In2O3 (Ia-3) with Te on 3.12% of the In sites (9.5×10²⁰ cm⁻³), periodic array of neutral dopants, site beside 6 O, at the undoped r2SCAN lattice, second-lowest competing form, moved to the site beside 6 O, site symmetry 2
functional: DFT-r2SCAN
remark: not checked against measurements
ΔE relative to the preferred form with site symmetry 3: 0.16 eV
mean Te nearest-neighbour bond length: 2.184 Å
shortest bond length around Te: 2.092 Å
longest Te nearest-neighbor bond length: 2.250 Å
off-centre displacement of tellurium: 0.02 Å

O interstitial in amorphous Ga-Zn-O (Ga:Zn = 1:2), peroxide site (stable at charge 0), O(1) coordinated by Zn 1.96 Å, Ga 1.98 Å, O(2) by Ga 1.89 Å, Zn 2.08 Å
functional: DFT-HSE06
remark: a learned potential made the glass; not checked against measurements, and a related check on crystals missed; the RPA puts such levels lower in energy; one site in one model
trap depth E_c − E_t (0/2-): 1.66 eV